- low-density a-InGaZnO4 (ρ = 5.24 g/cm³), O atom (bonded to 2 Ga and 1 Zn at 1.83 to 1.97 Å), pristine structure from quench run 5: r²SCAN with semicore states (remark: such values missed their lab check; a learned potential made the glass) quadrupole coupling C_Q of ¹⁷O 4.74 MHz